Computed values

HSE06-D3(BJ) on r2SCAN+rVV10 geometries predicts that a heterobilayer with SnS₂ on top of polar CuInP₂Se₆ (√3×√3 on 1×1 cells, rotated by 30°, the polar layer strained to fit, as the polar layer's dipole switches from away from SnS2 to toward it) (remark: not checked against measurements) has a change in the electrostatic potential step (vacuum above minus below) of 0.695 V.